| crystal | space group | functional | average volume per atom [Å³ per atom] |
|---|---|---|---|
| TlMgScCl₆ | P312, trigonal | r2SCAN+SOC | 29 |